Computed values

With LAK, we obtain for Ba5Sb2OTe (P4/mmm, No. 123) a ΔH_f of -1.73 eV/atom.
With BEEF-vdW, we obtain for Zr2NbSnS8 (P2/m, No. 10) a ΔH_f of -1.14 eV/atom.
Calculations on Co2Ni3Cu2Al7 (Amm2, No. 38) with DFT-PBEsol yield a ΔH_f of -0.54 eV/atom.
Calculations on Zr3VTa6Si8 (P1, No. 1) with DFT-r2SCAN (remark: doubtful) yield a ΔH_f of -0.74 eV/atom.
With PET-OMAD-S (machine-learned potential), we obtain for Ru4Al5Ge (Cmmm, No. 65) a ΔH_f of -0.62 eV/atom.
With PET-MAD-S 1.6 (machine-learned potential), we obtain for Rb2PbHfSe4 (P1, No. 1) a ΔH_f of -1.34 eV/atom.
With PET-OMat-S (machine-learned potential), we obtain for Ta2Al (I4/mmm, No. 139) a ΔH_f of -0.13 eV/atom. In the lab, Ta2Al (P42/mnm) shows a formation enthalpy of -34.2 kJ/mol (298 K, Knudsen effusion mass spectrometry).
Calculations on Nb3Cr3Ge2 (R32) with MS-B86bl yield a ΔH_f of -0.14 eV/atom.
With DFT (LDA), we obtain for LuSc3C3 (Cc) (remark: doubtful: it includes the strain energy of another functional's geometry) a ΔH_f of -0.51 eV/atom.
Calculations on LaScH2ClI3 (P3m1, No. 156) with r²SCAN+D3(BJ) yield a ΔH_f of -1.58 eV/atom.
Calculations on Ga5Al3N8 (Amm2, No. 38) with BLYP (remark: doubtful: it includes the strain energy of another functional's geometry) yield a ΔH_f of -0.95 eV/atom.
Calculations on MgTi4Ag2Zn (R-3m, No. 166) with PET-OMat-S (machine-learned potential) yield a ΔH_f of 0.09 eV/atom.